Calculated properties

1. CaFe2Ti2(PO4)6 (R3): r2SCAN+U and HSE06 static dielectric constant 20.9
2. Sr2MgMoO6 (I4/m): DFT (r2SCAN) mean on site force constant (Sr) 98 N/m, mean on site force constant (Mg) 183 N/m, mean on site force constant (Mo) 585 N/m, mean on site force constant (O) 199 N/m
3. TaAgS₃ (Cmcm), at 300 K: DFT (r2SCAN) frequency below which heat is carried (50%) 94 cm-1, frequency below which heat is carried (90%) 237 cm-1
4. CuCrP₂O₈ (P2₁/m), at 600 K: r2SCAN+U lattice thermal conductivity within one 100 nm grain (a) 2.9 W/(m K), lattice thermal conductivity within one 100 nm grain (b) 3.2 W/(m K), lattice thermal conductivity within one 100 nm grain (c) 3.0 W/(m K)
5. Ga₂Nb₃ (P4/mbm): DFT (r2SCAN) phonon-limited resistivity at 300 K 19.0 μΩ cm
6. CsAlF₄ (caesium tetrafluoroaluminate) (P6̄2m): DFT (r2SCAN) vibrational free energy (50 K) 55 meV/atom, vibrational free energy (100 K) 52 meV/atom, vibrational free energy (200 K) 37 meV/atom, vibrational free energy (298 K) 15 meV/atom, vibrational free energy (600 K) -92 meV/atom, vibrational free energy (1000 K) -290 meV/atom
7. CrTeS (F4̄3m): DFT (r2SCAN) formation energy -0.58 eV per atom
8. PtSe2O5 (C2/c), at 300 K: r2SCAN+rVV10 lattice thermal conductivity 3.6 W/(m K), isotopically pure lattice thermal conductivity 3.6 W/(m K), lattice thermal conductivity in 100 nm grains 2.7 W/(m K), lattice thermal diffusivity 1.7 mm²/s, isochoric heat capacity 2.16 MJ/(m³ K), heat capacity weighted anharmonic linewidth percent of frequency 1.7
9. V₂BaF₁₂ (C2): r2SCAN+rVV10 and r2SCAN hole Frohlich coupling 16.2, mean longitudinal polar phonon 42 meV
10. V₄MnNiO₁₂ (C2): r2SCAN+U and HSE06 largest longitudinal e 0.12 C/m², largest longitudinal d 1.7 pC/N, largest shear d 3.2 pC/N, size of hydrostatic d 0.3 pC/N, largest longitudinal g 20.2 mV m/N, largest thickness coupling k2 0.2 %
11. Sc2(SeO3)2(SeO4) (P21/c), holes: r2SCAN+SOC (remark: The holes are so heavy that they may hop rather than move in bands, which the calculation assumes) Seebeck coefficient at 900 K (doping 1e+18 per cm³) 778 μV/K, Seebeck coefficient at 900 K (doping 1e+19 per cm³) 579 μV/K, Seebeck coefficient at 900 K (doping 1e+20 per cm³) 381 μV/K, Seebeck coefficient at 900 K (doping 1e+21 per cm³) 181 μV/K
12. Ti₂CaBa₃O₈ (P3̄m1), p-type transport: r2SCAN+SOC Seebeck coefficient at 900 K (doping 1e+18 per cm³) 877 μV/K, Seebeck coefficient at 900 K (doping 1e+19 per cm³) 678 μV/K, Seebeck coefficient at 900 K (doping 1e+20 per cm³) 480 μV/K, Seebeck coefficient at 900 K (doping 1e+21 per cm³) 282 μV/K